Simulation summary

When hexagonal Co6CuP4 (cobalt copper phosphide) (space group P-6m2, no. 187) is calculated with r2SCAN, the bulk modulus is 228 GPa.
When orthorhombic La2MnN3 (lanthanum manganese nitride) (space group Immm, no. 71) is calculated with r2SCAN, the bulk modulus is 148 GPa.
When trigonal Cd4Nb2O9 (cadmium niobium oxide) (space group P-3c1, no. 165) is calculated with r2SCAN, the bulk modulus is 149 GPa.
We ran r2SCAN on rhombohedral In4Os3TcO14 (indium osmium technetium oxide) (space group R-3m, no. 166) and found that its bulk modulus is 204 GPa.